Calculated properties

Formula & Theory & Remark & Result \\
\hline
cadmium telluride (110) (F-43m)/boron phosphide (110) (F-43m) & r²SCAN+rVV10 & - & work of separation 0.700 J/m²; shortest distance across 2.40 Å; interface dipole -0.965 eV \\
sodium(100) (Im-3m)/KNdTe2(10-14) (R-3m) & r²SCAN+rVV10 & this method failed a lab check: work of separation & work of separation 0.340 J/m² \\
magnesium(10-11) (P63/mmc)/scandium phosphate (100) (I41/amd) & r²SCAN+rVV10 & this method failed a lab check: work of separation & work of separation 0.768 J/m² \\
tungsten carbide (10-10) (P-6m2)/ruthenium dioxide (110) (P42/mnm) & r²SCAN+rVV10 & - & work of separation 2.10 J/m²; shortest distance across 1.39 Å; contact potential 0.0782 eV \\
Pnna SnWO4(110) on P-1 HfZrO4(101) [baddeleyite (-101)] & r²SCAN+rVV10 & - & work of separation 1.14 J/m²; shortest distance across 2.06 Å; interface dipole 2.17 eV \\
CaTi2O4(001) (Cmcm)/SmRh(110) (Pm-3m) & r²SCAN+rVV10 & - & work of separation 1.90 J/m²; shortest distance across 2.11 Å; contact potential -0.595 eV \\
zinc diphosphide (001) (P43212)/barium hexafluoronickelate(IV) (10-10) (R-3m) & r²SCAN+rVV10 & - & work of separation 0.731 J/m²; shortest distance across 1.82 Å; interface dipole -2.40 eV \\
carbon(0001) (P63/mmc)/CaZnF4(101) (I41/a) & r²SCAN+rVV10 & this method failed a lab check: work of separation & work of separation 0.257 J/m² \\